Simulation summary

[r2SCAN+SOC] BeCd4Te5 (Cm, monoclinic), Se_Te center (next to 1 Be), 1 out of 15 (remark: doubtful: it includes the strain energy of another functional's geometry): substitution energy = -0.5 eV
[LAK] AgTlGeF6 (F-43m, cubic), vanadium-for-Ge substitution, 1 out of 4 (remark: doubtful: it includes the strain energy of another functional's geometry): substitution energy = -2.1 eV
[r²SCAN] ZnTiSiO5 (Cc, monoclinic), Al_Si center, 1 out of 4: substitution energy = 2.4 eV
[r²SCAN] VMnRuZn (F-43m, cubic), Al_Zn center, 1 out of 8 (remark: doubtful): substitution energy = -0.9 eV
[HSE] LaZnNiGe2 (I-4m2), In substituting for Zn, 1 in 5: substitution energy = 0.7 eV
[r2SCAN+D3(BJ)-ATM] Zn₄Hg₃Te₇ (No. 1), boron substituting for zinc (site 2 of 4), 1 in 8 (remark: doubtful): substitution energy = 3.4 eV
[GGA-PBEsol] B2 CsAu, Cu_Au center, 1 out of 16 (remark: doubtful): substitution energy = 1.5 eV
[PET-OMat-S+D3(BJ) (machine-learned potential)] MoSSe (P3m1), Bi substituting for Se (site 3 of 3), 1 in 12: substitution energy = 1.6 eV
[r²SCAN] PbTi3O7 (P21/m, monoclinic), Zr_Ti center (site 3 of 3), 1 out of 12: substitution energy = -0.7 eV
[r²SCAN] orthorhombic LaLuO3, Hf_La center, 1 out of 8: substitution energy = 3.2 eV
[r²SCAN] ordered Sn0.5GeSi1.5N4 (R-3m, rhombohedral), P_N center (next to 1 Ge and 3 Si), 1 out of 16: substitution energy = 3.2 eV
[r2SCAN+D3(BJ)] WTi2VO8 (Cmmm, orthorhombic), N_O center (next to 2 Ti and 1 V), 1 out of 16 (remark: not the ground state): substitution energy = 3.3 eV
[rMS-RPBEl] HfSn3SSe7 (P3m1), Sb substituting for Se (site 4 of 7), 1 in 21 (remark: doubtful: it includes the strain energy of another functional's geometry): substitution energy = 1.6 eV
[optPBE-vdW] Rh2NiZn3 (P-3m1, trigonal), Ga_Zn center (next to 1 Ni, 7 Rh and 6 Zn), 1 out of 18 (remark: doubtful: it includes the strain energy of another functional's geometry): substitution energy = -0.9 eV
[GGA-PBEsol] Mg4La2PtCu (Amm2, orthorhombic), Co_Cu center, 1 out of 4: substitution energy = 0.2 eV
[BEEF-vdW] BaNi2P2O8 (R-3), Si substituting for P, 1 in 8 (remark: not the ground state; doubtful: it includes the strain energy of another functional's geometry): substitution energy = 0.3 eV
[r²SCAN] FeCo6Al5 (C2/m, monoclinic), Cd_Al center (site 3 of 3), 1 out of 15: substitution energy = 2.8 eV
[HSE06+D3(BJ)] Ta2CSb2 (R-3m, rhombohedral), Zr_Ta center, 1 out of 14: substitution energy = -0.9 eV
[r²SCAN] TaMo3Se8 (Pm, monoclinic), Fe_Mo center (site 3 of 3), 1 out of 6 (remark: doubtful: it includes the strain energy of another functional's geometry): substitution energy = 1.9 eV
[PET-MAD-S 1.6+D3(BJ) (machine-learned potential)] ZnSbI (C2/c), In substituting for Zn, 1 in 10: substitution energy = 0.6 eV
[BEEF-vdW] Ta2MoGa (P4/mmm, tetragonal), Sn_Ga center, 1 out of 8: substitution energy = 1.0 eV
[HSE] La2NiAl4Ge2 (I4/mmm, tetragonal), Sr_La center, 1 out of 8: substitution energy = 0.9 eV
[AM05] MgZnSn (Cmc21, orthorhombic), Cd_Zn center, 1 out of 8 (remark: doubtful: it includes the strain energy of another functional's geometry): substitution energy = 0.0 eV
[r²SCAN] MgNi4O8 (R-3m), Se substituting for O (3-fold site), 1 in 16 (remark: not the ground state): substitution energy = 1.5 eV